First-principles data

| compound | symmetry | method | E(VB) − E(VB−1) [eV] |
|---|---|---|---|
| TlYSi2O6 | C2/c | DFT-r2SCAN | 0.15 |
| CsZnAuS2 | Cmme | r²SCAN+rVV10 | 0.59 |
| C20H24CdCl2N8 | P-1 | r²SCAN+rVV10 | 0.04 |
| (C10H10N2I)(PF6) | C2/m | r²SCAN+rVV10 | 0.39 |
| C13H18F3NO4 | P21 | r²SCAN+rVV10 | 0.00 |
| LiAgSn2Cl6 | R3 | r²SCAN+rVV10 | 0.00 |
| C20H14N2O2 | P21/c | r²SCAN+rVV10 | 0.00 |
| Ag5VS4Br2 | Amm2 | DFT-r2SCAN | 0.07 |
| CsTaS3 | P63mc | r²SCAN+rVV10 | 0.46 |
| K2SrI2Br2 | C2/m | r²SCAN+rVV10 | 0.15 |
| K3PbMg2Cl9 | P-3m1 | r²SCAN+rVV10 | 0.31 |
| Ac(OH)2Cl | P21/m | DFT-r2SCAN | 0.07 |
| YH2Cl | R-3m | r²SCAN+rVV10 | 1.89 |
| TlMgF3 | Pm-3m | DFT-r2SCAN | 2.01 |
| K3TlSc2O6 | C2/m | DFT-r2SCAN | 0.00 |
| titanite-type CaGe2O5 | C2/c | DFT-r2SCAN | 0.13 |
| SrCa2PbBr8 | P2/m | r²SCAN+rVV10 | 0.48 |
| Mg4GeS6 | Cc | DFT-r2SCAN | 0.00 |
| Rb2PbHg2Te4 | C2/m | r²SCAN+rVV10 | 0.41 |
| RbBa2(N3)5 | P2/c | DFT-r2SCAN | 0.00 |
| Tl2SnAs2Se6 | P-3 | r²SCAN+rVV10 | 0.07 |
| BaScAsH2 | Cmcm | DFT-r2SCAN | 0.32 |
| Hf2ON2 | C2/c | DFT-r2SCAN | 0.00 |
| SrIn2TiF8 | P2/m | r²SCAN+U+rVV10 | 1.28 |
| Cs2ThU3O12 | R-3m | DFT-r2SCAN | 0.00 |
| Sr2CdWO6 | P21/c | DFT-r2SCAN | 0.00 |
| RbHo(SeO4)2 | P-3 | DFT-r2SCAN | 0.00 |
| Rb2SrCaBr6 | P21/c | r²SCAN+rVV10 | 0.00 |
| Ba4Sm4Zn3PtO15 | P63mc | DFT-r2SCAN | 0.00 |
| Na3LiZr2Se6 | C2/m | DFT-r2SCAN | 0.00 |
| Fr2AgBi | Cmcm | r²SCAN+rVV10 | 0.09 |
| CsRbSeS | P3m1 | r²SCAN+rVV10 | 0.00 |